DFT results

Crystal	Symmetry	System	Method	Result
Ca-Ti-Ir compound CaTi2Ir2	I4/mmm	193Ir Mössbauer spectrum	r2SCAN	quadrupole splitting (QS) at the Ir site -4.91 mm/s; V_zz at the Ir nucleus -31.9 ×10²¹ V/m²; (V_xx − V_yy)/V_zz at the Ir site 0.00
Mg-Ir-Au compound Mg4IrAu2	R-3m	197Au Mössbauer spectrum	r2SCAN	quadrupole splitting (QS) at the Au site -0.57 mm/s; V_zz at the Au nucleus -5.42 ×10²¹ V/m²; (V_xx − V_yy)/V_zz at the Au site 0.00
calcium rhodium iridium boride Ca2Rh3Ir2B4	Fmmm	193Ir Mössbauer spectrum	r2SCAN	quadrupole splitting (QS) at the Ir site 4.70 mm/s; V_zz at the Ir nucleus 29.9 ×10²¹ V/m²; (V_xx − V_yy)/V_zz at the Ir site 0.34
Sc4AuAsSe2	P2/m	197Au Mössbauer spectrum	r2SCAN	quadrupole splitting (QS) at the Au site -2.05 mm/s; V_zz at the Au nucleus -17.4 ×10²¹ V/m²; (V_xx − V_yy)/V_zz at the Au site 0.85
La-Au-Al compound La2AuAl	P21/m	197Au Mössbauer spectrum	r2SCAN	quadrupole splitting (QS) at the Au site 3.71 mm/s; V_zz at the Au nucleus 31.9 ×10²¹ V/m²; (V_xx − V_yy)/V_zz at the Au site 0.77
TaPd3Au2	Cmmm	197Au Mössbauer spectrum	r2SCAN	quadrupole splitting (QS) at the Au site -0.86 mm/s; V_zz at the Au nucleus -7.15 ×10²¹ V/m²; (V_xx − V_yy)/V_zz at the Au site 0.94
lanthanum rhodium iridium germanide LaRhIrGe2	I-4m2	193Ir Mössbauer spectrum	r2SCAN	quadrupole splitting (QS) at the Ir site -1.06 mm/s; V_zz at the Ir nucleus -6.88 ×10²¹ V/m²; (V_xx − V_yy)/V_zz at the Ir site 0.00
Ba-Pt-Au-Bi compound Ba2Pt3AuBi4	P-4m2	197Au Mössbauer spectrum	r2SCAN+rVV10	quadrupole splitting (QS) at the Au site -0.48 mm/s; V_zz at the Au nucleus -4.51 ×10²¹ V/m²; (V_xx − V_yy)/V_zz at the Au site 0.00
Cu4Au	I4/m	197Au Mössbauer spectrum	r2SCAN	quadrupole splitting (QS) at the Au site 0.32 mm/s; V_zz at the Au nucleus 2.98 ×10²¹ V/m²; (V_xx − V_yy)/V_zz at the Au site 0.00
Pd3Cu12Au	P4/mmm	197Au Mössbauer spectrum	r2SCAN	quadrupole splitting (QS) at the Au site -0.13 mm/s
Zr3Ni2IrZn3	P-62m	193Ir Mössbauer spectrum	r2SCAN	quadrupole splitting (QS) at the Ir site 3.66 mm/s; V_zz at the Ir nucleus 23.8 ×10²¹ V/m²; (V_xx − V_yy)/V_zz at the Ir site 0.00
calcium iridium oxide CaIr2O6	Pnma	193Ir Mössbauer spectrum	r2SCAN	quadrupole splitting (QS) at the Ir site -2.06 mm/s; V_zz at the Ir nucleus -13.1 ×10²¹ V/m²; (V_xx − V_yy)/V_zz at the Ir site 0.38
MgTi2Co2Ir2Al	P-4m2	193Ir Mössbauer spectrum	r2SCAN	quadrupole splitting (QS) at the Ir site 0.78 mm/s; V_zz at the Ir nucleus 4.65 ×10²¹ V/m²; (V_xx − V_yy)/V_zz at the Ir site 0.76
Mo3IrB3	Cmcm	193Ir Mössbauer spectrum	r2SCAN	quadrupole splitting (QS) at the Ir site -0.75 mm/s; V_zz at the Ir nucleus -4.65 ×10²¹ V/m²; (V_xx − V_yy)/V_zz at the Ir site 0.55
Y-Au-Sn compound Y3Au4Sn4	Immm	197Au Mössbauer spectrum	r2SCAN	quadrupole splitting (QS) at the Au site -0.97 mm/s; V_zz at the Au nucleus -8.72 ×10²¹ V/m²; (V_xx − V_yy)/V_zz at the Au site 0.55
V-Co-Ir compound V2CoIr	P4/mmm	193Ir Mössbauer spectrum	r2SCAN	quadrupole splitting (QS) at the Ir site 1.59 mm/s; V_zz at the Ir nucleus 10.3 ×10²¹ V/m²; (V_xx − V_yy)/V_zz at the Ir site 0.00
Y5AuZn4	P4/mmm	197Au Mössbauer spectrum	r2SCAN	quadrupole splitting (QS) at the Au site -0.93 mm/s; V_zz at the Au nucleus -8.80 ×10²¹ V/m²; (V_xx − V_yy)/V_zz at the Au site 0.00
Ca-Au-Al compound Ca2AuAl3	P63/mmc	197Au Mössbauer spectrum	r2SCAN	quadrupole splitting (QS) at the Au site 0.08 mm/s; V_zz at the Au nucleus 0.71 ×10²¹ V/m²; (V_xx − V_yy)/V_zz at the Au site 0.00
yttrium iridium carbide Y3IrC4	Immm	193Ir Mössbauer spectrum	r2SCAN	quadrupole splitting (QS) at the Ir site 2.64 mm/s; V_zz at the Ir nucleus 16.3 ×10²¹ V/m²; (V_xx − V_yy)/V_zz at the Ir site 0.57
Mn2Co2IrPtGa2	P-4m2	193Ir Mössbauer spectrum	r2SCAN	quadrupole splitting (QS) at the Ir site -0.13 mm/s; V_zz at the Ir nucleus -0.81 ×10²¹ V/m²; (V_xx − V_yy)/V_zz at the Ir site 0.00
Ca-Au-Zn-Al compound CaAuZnAl2	Imm2	197Au Mössbauer spectrum	r2SCAN	quadrupole splitting (QS) at the Au site -1.17 mm/s; V_zz at the Au nucleus -10.5 ×10²¹ V/m²; (V_xx − V_yy)/V_zz at the Au site 0.57
Ti-Nb-Au compound TiNbAu	P21/m	197Au Mössbauer spectrum	r2SCAN	quadrupole splitting (QS) at the Au site 1.49 mm/s; V_zz at the Au nucleus 14.0 ×10²¹ V/m²; (V_xx − V_yy)/V_zz at the Au site 0.04
La-Ir-Sn compound La3IrSn3	C2/m	193Ir Mössbauer spectrum	r2SCAN	quadrupole splitting (QS) at the Ir site 2.29 mm/s; V_zz at the Ir nucleus 14.8 ×10²¹ V/m²; (V_xx − V_yy)/V_zz at the Ir site 0.14
Ba-Rh-Ir-Ga compound BaRh2IrGa4	R-3m	193Ir Mössbauer spectrum	r2SCAN	quadrupole splitting (QS) at the Ir site -0.64 mm/s; V_zz at the Ir nucleus -4.17 ×10²¹ V/m²; (V_xx − V_yy)/V_zz at the Ir site 0.00
K4AuOBr	Cmcm	197Au Mössbauer spectrum	r2SCAN+rVV10	quadrupole splitting (QS) at the Au site -0.04 mm/s; V_zz at the Au nucleus -0.38 ×10²¹ V/m²; (V_xx − V_yy)/V_zz at the Au site 0.26
Tb-Au-In compound Tb2Au2In	P4/mbm	197Au Mössbauer spectrum	r2SCAN	quadrupole splitting (QS) at the Au site 2.37 mm/s; V_zz at the Au nucleus 21.4 ×10²¹ V/m²; (V_xx − V_yy)/V_zz at the Au site 0.53
Mg-Pd-Au compound MgPd6Au2	P42/mnm	197Au Mössbauer spectrum	r2SCAN	quadrupole splitting (QS) at the Au site -0.70 mm/s; V_zz at the Au nucleus -6.53 ×10²¹ V/m²; (V_xx − V_yy)/V_zz at the Au site 0.22
iridium zinc silicide Ir2ZnSi	P4/mmm	193Ir Mössbauer spectrum	r2SCAN	quadrupole splitting (QS) at the Ir site 1.60 mm/s; V_zz at the Ir nucleus 10.4 ×10²¹ V/m²; (V_xx − V_yy)/V_zz at the Ir site 0.00
Mg-Ir-Sn compound MgIrSn4	I4/mcm	193Ir Mössbauer spectrum	r2SCAN	quadrupole splitting (QS) at the Ir site -0.46 mm/s; V_zz at the Ir nucleus -3.01 ×10²¹ V/m²; (V_xx − V_yy)/V_zz at the Ir site 0.00
calcium gold phosphide Ca8AuP5	I-4	197Au Mössbauer spectrum	r2SCAN	quadrupole splitting (QS) at the Au site -0.32 mm/s; V_zz at the Au nucleus -3.02 ×10²¹ V/m²; (V_xx − V_yy)/V_zz at the Au site 0.00
Ba-Ir-Au compound Ba6Ir2Au	P-31m	197Au Mössbauer spectrum	r2SCAN	quadrupole splitting (QS) at the Au site -0.59 mm/s; V_zz at the Au nucleus -5.57 ×10²¹ V/m²; (V_xx − V_yy)/V_zz at the Au site 0.00
Ba4IrAg2	C2/m	193Ir Mössbauer spectrum	r2SCAN	quadrupole splitting (QS) at the Ir site -1.24 mm/s; V_zz at the Ir nucleus -7.57 ×10²¹ V/m²; (V_xx − V_yy)/V_zz at the Ir site 0.61